Task: estimate the transition-state theory on PBEsol with r2SCAN+rVV10's prefactor result for a single Pb adatom on Cu(110) (remark: the same calculation in r2SCAN+rVV10 missed its lab check on barriers; the prefactor is assumed, and may be tenfold off).
Answer: rate per path of exchange with a surface atom (25 °C) 68000 s⁻¹, rate per path of exchange with a surface atom (100 °C) 1.9e+06 s⁻¹, rate per path of exchange with a surface atom (250 °C) 8.5e+07 s⁻¹ and rate per path of exchange with a surface atom (400 °C) 7e+08 s⁻¹

Task: estimate the transition-state theory on RPBE with r2SCAN+rVV10's prefactor result for a single W adatom on Al(111) with 0.25 ML Ta substituted into the top layer (remark: not checked against measurements; the adatom is metastable, as it's lower once it enters or rearranges the surface; the added element's arrangement is assumed; the prefactor is assumed, and may be tenfold off).
Answer: rate per path of exchange with a surface atom (25 °C) 2.7e-06 s⁻¹, rate per path of exchange with a surface atom (100 °C) 0.011 s⁻¹, rate per path of exchange with a surface atom (250 °C) 150 s⁻¹ and rate per path of exchange with a surface atom (400 °C) 30000 s⁻¹